Li2HfWO6 (R-3) was studied in vdW-DF3-opt2, where its hole mass (harmonic mean over directions) equals 1.817 m_e.
Within DFT-PBEsol, CdPb3Se3Te (R3m) is found to have a hole mass (harmonic mean over directions) of 0.467 m_e, a shear modulus (Hill average) of 9.96 GPa, a Young's modulus (Hill average) of 26.57 GPa, an elastic constant C11 of 64.43 GPa and an elastic constant C12 of 46.97 GPa.
KInSi₂O₆ (C2/c) was studied in r2SCAN+D3(BJ) (remark: doubtful), where its hole mass (harmonic mean over directions) equals 2.892 m_e.
Within AM05, SrZn₂Cl₄F₂ (C2/m) (remark: doubtful) is found to have a hole mass (harmonic mean over directions) of 2.132 m_e.
InGaAlBAs₃N (P1) was studied in optB88-vdW (remark: doubtful), where its hole mass (harmonic mean over directions) equals 0.288 m_e.
Within r2SCAN+D3(BJ)-ATM, GaAl₂B₂N₅ (Cm) (remark: doubtful) is found to have a hole mass (harmonic mean over directions) of 0.809 m_e.
Within DFT-r2SCAN, Cd6Se4TeS (Cm) is found to have a hole mass (harmonic mean over directions) of 0.279 m_e.
Na₂N₂C₂SO (Pm) was studied in rVV10 (remark: doubtful), where its hole mass (harmonic mean over directions) equals 2.257 m_e.
Sr₃Lu₄O₉ (R3) was studied in mBEEF, where its hole mass (harmonic mean over directions) equals 1.304 m_e.
Within TASK, RbRhS₂ (R3̄m) is found to have a hole mass (harmonic mean over directions) of 1.157 m_e.
PbCdSe₂ (R3̄m) was studied in DFT-PBEsol (remark: doubtful: the gap is so narrow that the bands may be inverted), where its hole mass (harmonic mean over directions) equals 0.410 m_e.
Within DFT-r2SCAN, InAlO3 (R3m) (remark: doubtful) is found to have a hole mass (harmonic mean over directions) of 1.508 m_e.
Within MS0, CdAlInSeTe₃ (P1) is found to have a hole mass (harmonic mean over directions) of 0.336 m_e and an energy of mixing from CdAl2SeTe3 and CdIn2SeTe3 in the P1 structure of -0.525 meV/atom.
Within DFT-PBEsol, NaIn₃P₂Se₂ (P4̄m2) is found to have a hole mass (harmonic mean over directions) of 0.298 m_e, a shear modulus (Hill average) of 10.63 GPa, a Young's modulus (Hill average) of 29.49 GPa, an elastic constant C11 of 81.51 GPa and an elastic constant C12 of 17.36 GPa.
Ca2HfS4 (I4/mmm) was studied in DFT-r2SCAN, where its hole mass (harmonic mean over directions) equals 0.715 m_e and its median energy of the optical transitions equals 4.895 eV.
Within DFT-PBEsol, SrPtAs₂O₈ (C2/m) is found to have a hole mass (harmonic mean over directions) of 2.481 m_e, a shear modulus (Hill average) of 33.10 GPa, a Young's modulus (Hill average) of 84.65 GPa, a Poisson's ratio (Hill average) of 0.279 and a longitudinal speed of sound in a polycrystal of 4.352 km/s.